Crystal  Space group  Case  Theory  Remark  Result
Ni3FeTi4  P4/mmm  keeping the Ti4FePd3 lattice  TM  -  DOS near E_F (about ±0.2 eV) 1.221 states/eV per atom
SnGa2PtSr  I4mm  pressure: 10 GPa  DFT (r2SCAN)  -  DOS near E_F (about ±0.2 eV) 0.342 states/eV per atom
AuCeOS  Cmme  +1.8% [010]/[001] shear strain  OFR2  doubtful: the run may have ended in a false, metastable or unconverged electronic or spin state  DOS near E_F (about ±0.2 eV) 1.085 states/eV per atom; spin polarization near E_F 86.09 %; largest atomic spin magnetic moment 0.788 μB
MnCrHf2  Fm-3m  uniaxial [111] strain of -3%, laterally clamped  hybrid DFT (HSE06)  -  DOS near E_F (about ±0.2 eV) 0.311 states/eV per atom; spin polarization near E_F -65.08 %; largest atomic spin magnetic moment 3.114 μB
IrTi3  P4/mmm  -  GAM  -  DOS near E_F (about ±0.2 eV) 1.569 states/eV per atom; average electron speed at the Fermi level 2.575 10⁵ m/s; polycrystalline shear modulus in the Voigt-Reuss-Hill approximation 80.45 GPa; Hill-averaged Young's modulus 206.0 GPa; relative energy E_rel (reference: Pm-3n structure) -2.31 meV/atom; polycrystalline Poisson's ratio ν (Hill average) 0.280
NiTa  Pm-3m  -  DFT (LDA)  -  DOS near E_F (about ±0.2 eV) 1.257 states/eV per atom; average electron speed at the Fermi level 3.650 10⁵ m/s
Ga2Zn2YNa  P-3m1  -  DFT (LDA)  -  DOS near E_F (about ±0.2 eV) 0.293 states/eV per atom
LaBi2  Cmmm  -  r2SCAN-L  -  DOS near E_F (about ±0.2 eV) 0.507 states/eV per atom
Pd6AuAg  P4/mmm  on the lattice of Pd6AuCu  HISS+SOC  doubtful  DOS near E_F (about ±0.2 eV) 0.686 states/eV per atom
GaPt2Mg2  Immm  -  DFT (r2SCAN)  -  DOS near E_F (about ±0.2 eV) 0.292 states/eV per atom
TaZr5  P-62m  -  DFT (PBEsol)  -  DOS near E_F (about ±0.2 eV) 1.358 states/eV per atom
SnRuLa3  Pm-3m  -  HSE12s  -  DOS near E_F (about ±0.2 eV) 0.410 states/eV per atom